| Compound | Symmetry | measured | Functional | Remark | Formation energy [eV per atom] |
|---|---|---|---|---|---|
| Ba₂AlBiO₆ (barium aluminum bismuth oxide) | No. 225 | - | WC | doubtful: it includes the strain energy of another functional's geometry | -2.3 |
| CaOsCoC₂ (calcium osmium cobalt carbide) | No. 119 | - | HSE | - | 0.2 |
| YInPbCl6 | P312 | - | GGA-PBEsol | - | -1.6 |
| Ta₃WC₄ (tantalum tungsten carbide) | No. 221 | - | r²SCAN | - | -0.5 |
| intermetallic ZrTaHf₆ | No. 38 | - | r²SCAN | - | 0.1 |
| Ba₅MgTe₅S | No. 8 | - | GGA-PBEsol | - | -1.6 |
| intermetallic LaAu₂Zn₂ | No. 139 | - | GGA-PBEsol | - | -0.5 |
| SiH3Br | Cmc21 | - | PBEsol+D3(BJ) | - | -0.4 |
| BaRu2SiP | I4mm | - | GGA-PBEsol | - | -0.8 |
| intermetallic Fe₇Ru₃PdNi₃ | No. 99 | - | GGA-PBEsol | doubtful | 0.1 |
| Ti6CuGa2 | P-62m | - | HSE | - | -0.3 |
| In₈Sb₂AsP₃ | No. 6 | - | r²SCAN | - | -0.1 |
| Sr₂YInTe₄ (strontium yttrium indium telluride) | No. 10 | - | mBEEF | - | -1.5 |
| SnPb₅S₂Se₄ | No. 12 | - | GGA-PBEsol | - | -0.5 |
| Mg3Pd4Pb2 | P-3m1 | - | GGA-PBEsol | - | -0.5 |
| CdTiCl₆ (cadmium titanium chloride) | No. 148 | - | HSE | doubtful: it includes the strain energy of another functional's geometry | -1.4 |
| Ba₄Sn₂As₅ (barium tin arsenide) | No. 10 | - | PET-OMat-S (machine-learned potential) | - | -0.7 |
| germanium dioxide | No. 12 | GeO2 (phase not stated): formation enthalpy = -580 kJ/mol (298 K) | SevenNet-0 (machine-learned potential) | - | -1.6 |
| V₂Hf₂C₃ (vanadium hafnium carbide) | No. 160 | - | GGA-PBEsol | - | -0.6 |
| Pb₂FeMoO₆ (lead iron molybdenum oxide) | No. 87 | - | WC | doubtful: it includes the strain energy of another functional's geometry | -1.6 |
| LiTaO2 | P63/mmc | - | r²SCAN | - | -2.6 |
| BaSrCa₂Zn₄Ge₄ | No. 12 | - | HSE | doubtful: it includes the strain energy of another functional's geometry | -0.6 |
| KLiPb₂S₃ (potassium lithium lead sulfide) | No. 8 | - | HSE | - | -0.9 |
| MgTe₂O₅ | No. 15 | - | SevenNet-l3i5+D3(BJ) (machine-learned potential) | - | -1.5 |